Computed values

In4SnSe7 in Pmn21 by r2SCAN+rVV10 => me* 0.81 m_0
trigonal PaZrI6 in P-31m, No. 162 by r2SCAN+rVV10 => me* 3.10 m_0
monoclinic C3H3F3LiNO3S in P21/c, No. 14 by r2SCAN+rVV10 => me* 11.00 m_0
triclinic K3Nd(C2O4)3·3H2O in P-1, No. 2 by r2SCAN+rVV10 => me* 42.00 m_0
orthorhombic Rb2Li14Pd3O14 in Immm, No. 71 by r²SCAN => me* 8.10 m_0
orthorhombic CuCdSnO4 in Imma, No. 74 by r²SCAN => me* 0.28 m_0
orthorhombic Sr2NiPdO5 in Cmc21, No. 36 by r2SCAN+U => me* 1.40 m_0
Ca2GeAs2 in P21/c by r²SCAN => me* 0.48 m_0
tetragonal Rb2ReBr5Cl in I4mm, No. 107 by r2SCAN+rVV10 => me* 1.70 m_0
SrZn2WN4 in I-42m by r²SCAN => me* 0.72 m_0
NaBe2InF8 in C2/m by r²SCAN => me* 0.89 m_0
orthorhombic CuMgPdO4 in Imma, No. 74 by r²SCAN => me* 0.63 m_0
orthorhombic BaSeS in Cmcm, No. 63 by r2SCAN+rVV10 => me* 0.73 m_0
cubic ordered Cs0.5K1.5O in Pn-3m, No. 224 by r2SCAN+rVV10 => me* 0.41 m_0
triclinic Ba2AlS4 in P-1, No. 2 by r2SCAN+rVV10 => me* 0.91 m_0
monoclinic C4H14Cl4N2Pd in P21/c, No. 14 by r2SCAN+rVV10 => me* 1.80 m_0
Tl3Zn2MnF9 in P-3m1 by r2SCAN+U => me* 0.52 m_0
Fr2RuBr6 in Fm-3m by r2SCAN+rVV10 => me* 9.10 m_0
C3H5N7O7 in Pc by r2SCAN+rVV10 => me* 16.00 m_0
monoclinic CuMgGe2O6 in C2/c, No. 15 by r²SCAN => me* 24.00 m_0
tetragonal CaCuN in P42/mmc, No. 131 by r²SCAN => me* 0.29 m_0
orthorhombic PdSeS in P212121, No. 19 by r2SCAN+rVV10 => me* 0.46 m_0
C10H14CrN2NaO8 in C2/c by r2SCAN+rVV10 => me* 27.00 m_0
tetragonal Ca3Cu2O4F2 in I4/mmm, No. 139 by r²SCAN => me* 1.10 m_0
LiAuF5 in P-1 by r²SCAN => me* 25.00 m_0
monoclinic SrPbGeO5 in C2/c, No. 15 by r²SCAN => me* 0.41 m_0
CuInP2Se6 in P-31c by r2SCAN+rVV10 => me* 0.20 m_0
cubic CeRhSb in F-43m, No. 216 by r²SCAN => me* 17.00 m_0
tetragonal Sr2NiF6 in P42/mnm, No. 136 by r2SCAN+U => me* 26.00 m_0
monoclinic Tl3Nd2SmSe6 in C2/m, No. 12 by r2SCAN+rVV10 => me* 0.72 m_0
trigonal Tl3Mn2GeCl9 in P-3m1, No. 164 by r2SCAN+U+rVV10 => me* 0.48 m_0
monoclinic CsNdCr2O8 in P2/c, No. 13 by r²SCAN => me* 18.00 m_0